Simulation summary

* transition state of the gas-phase abstraction reaction between WO₂Cl₂ and CH₃ to give WO₂Cl and CH₃Cl, reaction path with 2S+1 = 2: ωB97X-D3(BJ) magnitude of the imaginary frequency 550 cm-1, W-C distance (additional bond between the two reactants) 3.91 Å, W-C Mayer bond order (additional bond between the two reactants) 0.16, total Hirshfeld charge on the first reactant's atoms -0.12 e, net spin population on the first reactant's atoms 0.50
* the transition state of the gas-phase addition MoO2Cl2 + H2O → MoO(OH)2Cl2, singlet path: ωB97X-D3(BJ) magnitude of the imaginary frequency 1442 cm-1, total Hirshfeld charge on the first reactant's atoms -0.02 e
* the transition state of the gas-phase reaction TiCl4 + cyclo[CH2SiH2CH2SiH2] → Ti(CH2SiH2CH2SiH2Cl)Cl3, singlet path; second reactant: a molecular model of a carbosilane ring of two Si; surface modeled: a low-k organosilicate: ωB97X-D3(BJ) (remark: another of the model's groups binds in the highest saddle, which may lie too low) magnitude of the imaginary frequency 250 cm-1, Ti-H distance (additional bond between the two reactants) 2.13 Å, Ti-H Mayer bond order (additional bond between the two reactants) 0.14, Ti-Si distance (additional bond between the two reactants) 2.99 Å, Ti-Si Mayer bond order (additional bond between the two reactants) 0.14, total Hirshfeld charge on the first reactant's atoms -0.10 e
* transition state of the gas-phase oxidative addition Rh(EtCp) + NH3 → RhH(EtCp)(NH2), on the triplet potential energy surface: ωB97X-D3(BJ) magnitude of the imaginary frequency 1081 cm-1, total Hirshfeld charge on the first reactant's atoms 0.07 e, net spin population on the first reactant's atoms 1.66
* transition-state structure for vapor-phase formation of Si(CH₃)₃ and SiCl(NH₂)₃ from SiCl(CH₃)₃ and Si(NH₂)₃, doublet path; second reactant: a molecular model of a K centre, which is a threefold Si with an unpaired electron; surface modeled: silicon nitride: ωB97X-D3(BJ) magnitude of the imaginary frequency 114 cm-1, Si-Si distance (additional bond between the two reactants) 2.56 Å, Si-Si Mayer bond order (additional bond between the two reactants) 0.55, total Hirshfeld charge on the first reactant's atoms -0.08 e, net spin population on the first reactant's atoms 0.62
* transition state for the gas-phase ligand-exchange reaction SiH₂Cl₂ + AlCl₃ → SiHCl₃ + AlHCl₂, singlet-state reaction: ωB97X-D3(BJ) magnitude of the imaginary frequency 148 cm-1, Si-Al distance (additional bond between the two reactants) 2.96 Å, Si-Al Mayer bond order (additional bond between the two reactants) 0.15, total Hirshfeld charge on the first reactant's atoms 0.00 e
* transition state for the gas-phase ligand-exchange reaction MoF₆ + Al(CH₃)₂Cl → MoClF₅ + Al(CH₃)₂F, elementary reaction 2 of 2 in the spin-singlet route: ωB97X-D3(BJ) magnitude of the imaginary frequency 88 cm-1, total Hirshfeld charge on the first reactant's atoms -0.03 e
* the transition state of the gas-phase reaction HN(CH3)2 + Si(OH)(OSiH3)3 → H2O + Si(OSiH3)3(N(CH3)2), singlet path, step 2 of 2; second reactant: a molecular model of a lone silanol; surface modeled: silica: ωB97X-D3(BJ) magnitude of the imaginary frequency 384 cm-1, total Hirshfeld charge on the first reactant's atoms 0.32 e
* gas-phase Pt(PF₃)₃ + Si₂H₆ → Pt(SiH₃)₂(PF₃)₃ oxidative addition transition state, singlet-state reaction: ωB97X-D3(BJ) magnitude of the imaginary frequency 164 cm-1, total Hirshfeld charge on the first reactant's atoms 0.10 e
* transition state of the gas-phase ligand exchange Si(CH3)3(N(CH3)2) + Si2H6 → SiH(CH3)3 + CH3N(CH3)SiH2SiH3, singlet-state reaction: ωB97X-D3(BJ) magnitude of the imaginary frequency 168 cm-1, Si-Si distance (additional bond between the two reactants) 2.90 Å, Si-Si Mayer bond order (additional bond between the two reactants) 0.13, total Hirshfeld charge on the first reactant's atoms 0.10 e
* transition state of the gas-phase abstraction Ir(acac)(CO)2 + Cl → Ir(CH3C(O)CHC(CH2)O)(CO)2 + HCl, doublet path; acac: acetylacetonate: ωB97X-D3(BJ) magnitude of the imaginary frequency 1136 cm-1, C-Cl distance (additional bond between the two reactants) 2.83 Å, C-Cl Mayer bond order (additional bond between the two reactants) 0.13, total Hirshfeld charge on the first reactant's atoms 0.18 e, net spin population on the first reactant's atoms 0.57
* the transition state of the gas-phase reaction Hf(CH3)2Cp2 + cyclo[NHSiH2NHSiH2] → Hf(cyclo[NSiH2NHSiH2])(CH3)2Cp + CpH, singlet path; second reactant: a molecular model of a silazane ring of two Si; surface modeled: silicon nitride: ωB97X-D3(BJ) magnitude of the imaginary frequency 1258 cm-1, total Hirshfeld charge on the first reactant's atoms 0.06 e
* transition state of the gas-phase reaction MoOCl4 + Si(OH)2(OSiH3)2 → Mo(OSi(OH)(OSiH3)2)(OH)Cl4, singlet path; second reactant: a molecular model of a geminal silanol; surface modeled: silica: ωB97X-V magnitude of the imaginary frequency 1177 cm-1, total Hirshfeld charge on the first reactant's atoms 0.08 e
* transition state for conversion of SiH₃N(CH₃)₂ and HI into SiH₃I and HN(CH₃)₂ by homogeneous vapor-phase protonolysis, elementary reaction 2 of 2 in the spin-singlet route: ωB97X-D3(BJ) magnitude of the imaginary frequency 216 cm-1, total Hirshfeld charge on the first reactant's atoms 0.20 e
* transition state for the gas-phase ligand-exchange reaction MoO₂Cl₂ + Al(CH₃)₃ → MoO₂(CH₃)Cl + Al(CH₃)₂Cl, singlet-state reaction: ωB97X-D3(BJ) magnitude of the imaginary frequency 92 cm-1, O-Al distance (additional bond between the two reactants) 2.04 Å, O-Al Mayer bond order (additional bond between the two reactants) 0.33, total Hirshfeld charge on the first reactant's atoms 0.20 e
* transition state for the gas-phase ligand-exchange reaction SiHCl₃ + BCl₃ → SiCl₄ + BHCl₂, singlet-state reaction: ωB97X-D3(BJ) magnitude of the imaginary frequency 128 cm-1, Si-B distance (additional bond between the two reactants) 2.50 Å, Si-B Mayer bond order (additional bond between the two reactants) 0.15, total Hirshfeld charge on the first reactant's atoms 0.10 e